First-principles data

Crystal, Symmetry, System, Functional, Remark, Result, experimental value
MgCdCl4, -, "ultrathin sheet, in the unit cell of MgZnCl4", PBE+D3, -, electron affinity χ 3.45 eV, -
BP, "Fmm2, No. 42", -, MACE-MPA-0 (machine-learned potential), doubtful: it includes the strain energy of another functional's geometry, energy relative to wurtzite 397.4 meV/atom, -
Zn3InAlO6, R3m, +1% biaxial strain in the (0001) plane, PBE, -, calculated smallest valence-to-conduction band gap at the same k-point 1.279 eV, -
CSi3O8, "Cmmm, No. 65", -, WC, -, calculated smallest valence-to-conduction band gap at the same k-point 1.962 eV, -
Ta2PdS6, -, "sheet, +0.5% biaxial strain in its plane", PBE, -, work function 5.59 eV, -
TaMoS4, P-6m2, +2.4% biaxial strain in the (0001) plane, PBE+D3(BJ), -, mean atomic volume 18.8 A^3/atom, -
LaLuF6, "P2/m, No. 10", -, optB88-vdW, -, formation enthalpy -4.29 eV atom⁻¹, -
WSO6, "P4mm, No. 99", -, PBEsol, doubtful, unit-cell edge length c 4.072 Å, -
WMoO6, Pm, +1% biaxial strain in the (001) plane, rev-vdW-DF2, doubtful, hole effective mass (harmonic mean over directions) 1.835 m_0, -
Pb2SnS4, "Ama2, No. 40", -, AM05, -, calculated VBM–CBM gap 1.57 eV, -
MnRu3, "R-3m, No. 166", -, PBEsol, not the ground state, electronic DOS in a window of about ±0.2 eV centered on the Fermi energy 1.840 states/eV per atom; avg. Fermi velocity vF 2.702 10⁵ m/s; spin polarisation of the electronic states near the Fermi level 14.73 %; maximum local spin moment 3.076 μB, -
AgSbTe2, P42/mmc, -, r2SCAN+rVV10, doubtful: it includes the strain energy of another functional's geometry, formation enthalpy 0.05 eV atom⁻¹, "AgSbTe2 (Fm-3m): formation enthalpy -44.5 kJ/mol (298 K, EMF)"
Ga5AlN6, Cm, -3.6% uniaxial strain along [010], HSE06@PBE, -, calculated smallest valence-to-conduction band gap at the same k-point 3.224 eV, -
NaScNb2O6, "P4/mmm, No. 123", -, PBE, -, crystal density 4.604 g/cm^3; average nearest-neighbor distance ⟨dNN⟩ 2.142 Å; a-axis lattice constant 3.989 Å; unit-cell edge length c 7.926 Å; mean Na-site bond distance (CN = 12) 2.894 Å, -
Hf3V2N5, "Immm, No. 71", -, PET-OMat-S (machine-learned potential), -, formation enthalpy -1.47 eV atom⁻¹, -
gamma-TiCu, "P4/nmm, No. 129", +1.5% isotropic strain within the (001) plane, PBEsol, doubtful, longest Ti bond length in the first coordination shell 3.128 Å, -